{"formula": "the reaction CH3NH2* → CH2NH2* + H* on Ir(111)", "xc": "harmonic transition-state theory on optB88-vdW//rev-vdW-DF2", "remark": "the same calculation in rev-vdW-DF2 missed its lab check on barriers", "log10 k_fwd (s⁻¹) at 200 °C": 3.2, "log10 k_fwd (s⁻¹) at 300 °C": 4.8, "log10 k_fwd (s⁻¹) at 400 °C": 6.0, "log10 of the reverse rate constant in s⁻¹ at 300 °C, per site at unit coverages": 3.6, "log10 of the reactive sticking probability at 300 °C": -0.1}
{"formula": "Si4O5N2/Si(001) interface", "case": "Si dangling bond (backed by three Si, a model of the Pb1 centre) with added Cl near the interface, 1.1 Å into the Si from interface 2", "xc": "HSE", "remark": "one site in one model; the site was built around H, so may be tight; a lower structure may be missing; not checked against measurements", "energy required to remove the Cl atom to a free neutral atom at fixed defect charge 0 [eV]": 2.57, "Cl binding energy with respect to the isolated atom, Fermi energy at the valence-band edge of Si (positive if binding is favourable) [eV]": 2.44, "Cl binding energy with respect to the isolated atom, Fermi energy at the centre of the Si band gap (positive if binding is favourable) [eV]": 2.57, "binding energy referenced to a single Cl atom in vacuum (n-type limit with EF at the Si CBM, positive for exothermic binding) [eV]": 2.57}
{"formula": "O vacancy in the vicinity of the a-HfO2/a-La2O3 interface", "case": "3.5 Å into the amorphous La2O3 from interface 2, at a site bonded to 4 La, Fermi level at the VBM of amorphous La2O3, against O2 molecules", "xc": "HSE", "remark": "one site in one model; not checked against measurements", "formation energy of the +1 charge state [eV]": 2.40}
{"formula": "reaction CH4* → CH3* + H* on Rh(111) precovered with 7.9 CH3 per nm²", "case": "1.01 nm² cell", "xc": "rev-vdW-DF2", "remark": "this method missed its lab check on clean surfaces' barriers; the barrier may be too high, as the path starts above the reactants' lowest state; the layer rearranges into a higher form than its reference, and a lower one may exist; the search may have missed a lower arrangement of the layer", "ETS − EIS, with the adsorbed reactant as initial state [eV]": 1.58, "TS energy vs. gas-phase reactant [eV]": 1.46, "TS energy shift, covered minus clean surface, gas-referenced [eV]": 0.99}
{"formula": "the second intermediate in the aqueous cleavage of the Si-N bond of Si(NH2)3-N(SiH3)2 (a cluster model of silicon nitride) by HF2⁻ with NH4⁺", "case": "3 further explicit waters, etchant at 1 mol/L, its parts already together, associative path; at this point: adduct", "xc": "ωB97M-V/SMD//B3LYP-D4", "Wiberg bond order between the central Si and the leaving N": 0.74, "IAO-derived charge of the silicon center [e]": 1.78, "leaving-nitrogen IAO charge [e]": -1.33, "Wiberg bond order (WBO) of the new silicon–fluorine bond": 0.49}
{"formula": "reaction Al(dmap)(CH3)* → Al(dmap)* + CH3* on Ni(111)", "case": "dmap: 1-dimethylamino-2-propoxide", "xc": "optB88-vdW//rev-vdW-DF2", "remark": "the same calculation in rev-vdW-DF2 missed its lab check", "ETS − EIS, with the adsorbed reactant as initial state [eV]": 0.44}
{"formula": "ZnTe (zinc telluride)", "case": "Ga on the Zn site", "xc": "HSE", "remark": "spin-orbit coupling matters here, and is left out; this method missed its lab check", "trap level Et − Ev (+1/-1) [eV]": 1.79, "trap depth Ec − Et (+1/-1) [eV]": 0.54}
{"formula": "the gas-phase dissociation SbF2Cl → SbFCl + F", "xc": "ωB97M-V//ωB97X-D3(BJ)", "remark": "not checked against measurements", "bond dissociation energy at 0 K [eV]": 4.76}
{"formula": "amorphous-phase InGaZnO4", "case": "In atom (with a share of the trapped electrons; neighbours O at 2.21 and 2.41 Å; nearest metal Zn at 3.42 Å; 3.1 Å from the defect) at interstitial H (charge -1; as a hydroxyl; nearest metals Ga at 2.4 Å, In at 2.5 Å, In at 2.7 Å, In at 2.9 Å and In at 3.1 Å)", "xc": "r²SCAN", "remark": "not checked against measurements; a learned potential made the glass; metals trap two of the electrons, and in HSE06 such forms are almost never as stable as charge +1; includes a lasting rearrangement of the glass; without the cell's charged background, about 0.2 eV higher per unit of positive charge; with the core hole its sign may differ", "initial-state In 1s core-level binding energy shift relative to the In average in the defect-free film [eV]": 0.23, "In 1s binding energy shift without final-state effects, relative to the same atom in the absence of the defect [eV]": -0.03}
{"formula": "rearranged form of bare C54-TiSi2(001), after adsorbing 23.0 H per nm²", "case": "1.57 nm² cell", "xc": "r²SCAN+rVV10", "remark": "a rebuilt layer, which a real surface needn't reach; from a provisional projection", "mean H-Si ICOHP (added H bonded to 1 Si and 1 Ti) [eV]": -4.49, "mean H-Si bond order ICOBI (added H bonded to 1 Si and 1 Ti)": 0.58, "mean H-Ti ICOHP (added H bonded to 1 Si and 1 Ti) [eV]": -1.41, "mean H-Ti bond order ICOBI (added H bonded to 1 Si and 1 Ti)": 0.23}
{"formula": "amorphous Al2O3 with 7.2 OH/nm²", "case": "MoCl5 adsorbed on a full inhibitor layer of 1-octanethiol (bound by OctSH + OH* → C8H17S* + H2O; 4.5 per nm²), less one molecule per cell,, 1.11 nm² cell", "xc": "HSE06-D3(BJ)//r²SCAN+rVV10", "remark": "not checked against measurements; includes a rearrangement of the surface; one patch of a glass that a learned potential made; the slab has a lower form", "adsorption energy for molecular (undissociated) adsorption, negative if favourable [eV]": -1.63}
{"formula": "Zn adatom on free-standing 1H-WSe2 monolayer with a W monovacancy", "xc": "r²SCAN+rVV10", "remark": "not checked against measurements; the atom falls into the opening, which then holds it; leaving the opening costs more", "out-of-plane diffusion barrier across the sheet from the top side, from the landing site [eV]": 0.00, "activation energy for passing through the sheet from below, starting from the landing site [eV]": 0.00}
{"formula": "amorphous HfO2 with 6.7 OH/nm²", "case": "reaction O-H* + HfI4 → O-HfI3* + HI at a full inhibitor layer of (dimethylamino)trimethylsilane (bound by SiMe3(NMe2) + H* → SiC3H9* + C2H7N; 2.5 per nm²), 1.19 nm² cell, gas at 10 Pa", "xc": "transition-state theory on HSE06-D3(BJ)//r²SCAN+rVV10", "remark": "not checked against measurements; one patch of a glass that a learned potential made; with estimated vibrations", "log10 of the net turnover frequency in s⁻¹ at 150 °C, neglecting competing reactions": -3.9, "log10 of the net turnover frequency in s⁻¹ at 250 °C, neglecting competing reactions": -0.9, "log10 of the net turnover frequency in s⁻¹ at 350 °C, neglecting competing reactions": -0.7}
{"formula": "Bi7Cu4S12", "sg": "#12", "case": "r2SCAN structure, axes b < c < a", "xc": "HSE06 + Boltzmann transport with a constant mean free path", "remark": "not checked against measurements", "orbital contribution to the transverse MR ratio (3-axis avg., B·λ = 100 T·nm) [%]": 1.3, "orbital contribution to the transverse MR ratio (3-axis avg., B·λ = 1000 T·nm) [%]": 51, "ordinary (orbital) longitudinal magnetoresistance averaged over three axes at a field–mean-free-path product of 100 T nm [%]": 0.68, "ordinary (orbital) longitudinal magnetoresistance averaged over three axes at a field–mean-free-path product of 1000 T nm [%]": 15}
{"formula": "two-atom system of uncharged Y and In in free space", "case": "lowest electronic state found, the interaction energy over the bare nuclei's repulsion", "xc": "scalar-relativistic r²SCAN", "remark": "not checked against measurements", "screening function at an interatomic distance of 0.7 Å": 0.0244, "screening function at an interatomic distance of 0.8 Å": 0.0167, "screening function at an interatomic distance of 0.9 Å": 0.0115, "screening function at an interatomic distance of 1 Å": 0.00814, "screening function at an interatomic distance of 1.1 Å": 0.00589, "screening function at an interatomic distance of 1.2 Å": 0.00434}
{"formula": "amorphous Ta2O5 with 4.7 OH/nm²", "case": "full inhibitor layer of (dimethylamino)trimethylsilane (bound by SiMe3(NMe2) + H* → SiC3H9* + C2H7N), 1.27 nm² cell, 3.9 molecules per nm²", "xc": "ωB97M-V//r²SCAN+rVV10", "remark": "r2SCAN+rVV10 missed its lab check on layers' densities and losses; one patch of a glass that a learned potential made; the slab has a lower form", "average ΔE of reaction per molecule [eV]": -1.10, "reaction energy of re-inserting the least stable molecule into the layer [eV]": -0.87}
{"formula": "Y-substituted Pbca Hf0.5Zr0.5O2 (antipolar orthorhombic), Y/(all cations) = 6.25%, compensating O vacancy site fraction = 1.56%", "case": "clamped to the polar phase's (001) plane at -2% biaxial strain, in its own lowest orientation, one quasi-random Hf15Zr15Y2O63 cell", "xc": "r²SCAN+rVV10", "effective CN of O": 3.4, "mean interatomic distance from O to its bonded neighbors [Å]": 2.141}
{"formula": "freestanding (-111)-oriented monoclinic ZrO2 (P21/c) thin film with a thickness of 5 cation layers", "case": "with 6 H2O taken up on each face per 44 Å² cell", "xc": "r²SCAN+rVV10", "remark": "this method missed its lab check", "surface energy σ (mean of both faces, relative to the crystal and free H2O at 0 K) [J m-2]": -0.92, "reaction energy per H2O taken up by the bare film (negative if exothermic) [eV]": -1.054}
{"formula": "pristine TiN(100)", "case": "reaction Ru(chd)(CO)3 → Ru(chd)(CO)2* + CO* (Ru(chd)(CO)3 = tricarbonyl(1,3-cyclohexadiene)ruthenium) at a full inhibitor layer of acetic acid (bound by AcOH → C2H3O2* + ½ H2; 5.6 per nm²), 1.78 nm² cell, gas at 10 Pa", "xc": "transition-state theory on optB88-vdW//r²SCAN+rVV10", "remark": "not checked against measurements; from a constrained structure, not a true saddle; its electronic state is in doubt; the final products' energy is unknown; with estimated vibrations", "log10 of the net turnover frequency in s⁻¹ at 150 °C, neglecting competing reactions": -39.7, "log10 of the net turnover frequency in s⁻¹ at 250 °C, neglecting competing reactions": -32.6, "log10 of the net turnover frequency in s⁻¹ at 350 °C, neglecting competing reactions": -27.8}
{"formula": "the product complex of the gas-phase ligand exchange MoOF4 + SiH3N(CH3)2 → MoO(N(CH3)2)F3 + SiH3F", "case": "singlet", "xc": "r²SCAN-D4//ωB97X-D3(BJ)", "remark": "not checked against measurements", "298 K enthalpy referenced to the isolated reactants [kJ/mol]": -101.3}
{"formula": "a shorted capacitor of tetragonal (P4mm) PbZr0.5Ti0.5O3 (001) between Al(001) electrodes", "case": "17 cation planes thick, ending in (Zr,Ti)O2, ordered alloy, fcc Al strained to fit the film, abrupt single-domain model", "xc": "r²SCAN+rVV10", "remark": "the same calculation in HSE06 missed its lab check; carriers spilled into the film in r2SCAN+rVV10, so barriers and fields reflect a pinned band edge, not the interface", "Schottky barrier for electrons ΦBn (P away from the contact) [eV]": -0.24, "Φn (P pointing toward the interface) [eV]": 0.67, "hole injection barrier at the electrode from which the polarization points away [eV]": 3.04, "Φp (P pointing toward the interface) [eV]": 2.13}
{"formula": "bare RuAl(110)", "case": "N atom (bonded to 2 C and Ta, and to Ru of the surface; one of 2 alike) of intact adsorbed Ta(NMe2)5, coverage 1.00 per nm²", "xc": "r²SCAN on r²SCAN+rVV10 geometries", "remark": "at best metastable, as a reacted form is lower", "initial-state Bader charge of N (no core hole) [e]": -1.19, "QTAIM charge of N in the presence of the core hole, including the hole's charge [e]": -1.17, "ΔN_Bader of the adsorbate (core-hole state minus ground state, overestimates charge transfer)": 0.70}
{"formula": "O2CH⁻ formation from gaseous Mo(O2CH)2 by electron-induced ion-pair dissociation, leaving Mo(O2CH)⁺", "xc": "CCSD(T)//ωB97X-D3(BJ)", "remark": "not checked against measurements", "Eth (thermochemical, 0 K) [eV]": 8.84}
{"formula": "perovskite SrTiO3 with 1 Ti replaced by Zr in a supercell of 4 formula units", "case": "(111) film at +2% biaxial strain, space group P1, pseudocubic axes a ≤ b ≤ c", "xc": "DFT-LDA", "remark": "not checked against measurements; for one orientation of the dopants", "unit-cell edge length a [Å]": 3.930, "unit cell parameter b [Å]": 3.933, "c-axis length [Å]": 3.963, "Vf.u. [Å3]": 61.21, "avg. ∠M–X–M (X = anion linking MX₆ octahedra) [deg]": 164.9, "largest deviation of α, β or γ from 90° [deg]": 1.6}